Computed values

crystal & case & functional & remark & result \\
\hline
AlN(10-10), with one F on each top Al and one H on each top N, after replacing 4.3 N per nm² by 3 F each & 0.93 nm² cell & r2SCAN+rVV10 & a rebuilt layer, which a real surface needn't reach & mean net atomic charge (Bader) of added F with 2 Al neighbors -0.92 e; r(F-Al), average bond length for added F atoms bonded to 2 Al 1.817 angstrom \\
H-terminated diamond(100)-(2×1), one H per dimer atom, after adsorption of 3.0 HF per nm² & 1.01 nm² surface cell & r2SCAN+rVV10 & a rebuilt layer, which a real surface needn't reach & mean net atomic charge (Bader) of added H with 1 F neighbors 0.75 e; r(H-F), average bond length for added H atoms bonded to 1 F 0.946 angstrom \\
initially clean Si(100)-p(2×2) with buckled dimers after adsorption of 6.8 S atoms per nm² & 1.18 nm² surface cell & r2SCAN+rVV10 & a rebuilt layer, which a real surface needn't reach & mean net atomic charge (Bader) of added S with 2 Si neighbors -1.29 e; r(S-Si), average bond length for added S atoms bonded to 2 Si 2.186 angstrom \\
initially bare Nb(110), after adsorbing 19.6 H per nm² & 0.92 nm² cell & r2SCAN+rVV10 & - & mean net atomic charge (Bader) of added H with 3 Nb neighbors -0.58 e; r(H-Nb), average bond length for added H atoms bonded to 3 Nb 2.025 angstrom \\